With HSE12s+SOC, we obtain for a (001) slab of tellurium in Pm-3m (9.5 Å slab) (remark: doubtful) a WF of 4.54 eV. Measurements on Te (amorphous) find a work function of 4.95 eV.

Calculations on a (10-10) slab of Fe₃RuTa₂ in P6₃/mmc (8.2 Å slab) with HSE12 yield a WF of 4.32 eV.

With hybrid DFT (HSE06), we obtain for the (11-20) surface of La3N2S in P-3m1 (9.5 Å film) a WF of 2.02 eV.

With r²SCAN-L, we obtain for a two-dimensional crystal of WNbS₃Se (remark: doubtful) a WF of 5.86 eV.

With hybrid DFT (HSE06), we obtain for a (10-10) slab of Bi₂AsTe in R-3m (7.8 Å slab) a WF of 4.44 eV.

With BEEF-vdW, we obtain for a (101) slab of FeMn₂B₂ in P4/mbm (5.1 Å slab) a WF of 4.48 eV.

With DFT (r2SCAN), we obtain for a (100) slab of Mo₇W₅ in C2/m (13.3 Å slab) a WF of 4.70 eV.

Calculations on a (110) slab of orthorhombic SnPd (5.0 Å slab) with DFT-PBEsol yield a WF of 4.60 eV.

Calculations on a (001) slab of In₆Rh₅ in Immm (20.3 Å slab) with r²SCAN+SOC yield a WF of 4.46 eV.

Calculations on a (100)-oriented film of AlCa₂F₈ (approximately 13 Å thick, indexed in the ordered unit cell, with Ba on the outermost Ca sites) with DFT (r2SCAN) yield a WF of 6.35 eV.

With HISS+SOC, we obtain for a (110) slab of GaZnIrTi in F-43m (12.9 Å slab) a WF of 4.52 eV.

With r²SCAN+SOC, we obtain for the (11-20) surface of HfZr2TiN4 in P3m1 (4.6 Å film) a WF of 3.71 eV.

With DFT-PBEsol, we obtain for a (10-11) slab of In₄AuNi₂ in R-3m (3.6 Å slab) a WF of 4.08 eV.

Calculations on a (110) slab of Cu₈Au in I4/mmm (10.9 Å slab) with r²SCAN+SOC yield a WF of 4.49 eV.

With DFT (r2SCAN), we obtain for a (10-11) slab of NiFe₄ in R-3m (8.4 Å slab) a WF of 4.29 eV.

With hybrid DFT (HSE06), we obtain for a (100) slab of Pd₇ScAs₂ in I4/mmm (8.0 Å slab) a WF of 4.47 eV.

With optPBE-vdW, we obtain for a (010) slab of PdYGe₂ in P2₁/m (8.5 Å slab) a WF of 4.15 eV.

Calculations on a (0001) slab of Y₃Ca in P6₃/mmc (11.4 Å slab) with MGGAC yield a WF of 3.24 eV.

With DFT-PBEsol, we obtain for a (10-11) slab of Ca₄S₃ in R-3m (10.2 Å slab) a WF of 3.72 eV.

Calculations on a (10-11) slab of AgPt in R-3m (9.6 Å slab) with DFT (r2SCAN) yield a WF of 4.71 eV.

Calculations on a (100) slab of InZr₂Mg in I4/mmm (6.5 Å slab) with DFT-PBEsol yield a WF of 3.78 eV.

With HSE12s, we obtain for a (100)-oriented film of Ni₈Pt₂Fe (approximately 12 Å thick, indexed in the ordered unit cell, with Pd on the outermost Pt sites) (remark: doubtful) a WF of 4.30 eV.

Calculations on a (110) slab of InMgBa₄ in P4/mmm (6.0 Å slab) with r²SCAN+SOC yield a WF of 2.38 eV.

With DFT-PBEsol, we obtain for a (11-20) slab of ordered Zr₀.₅Ti₀.₅As in P6₃mc (7.4 Å slab) a WF of 4.23 eV.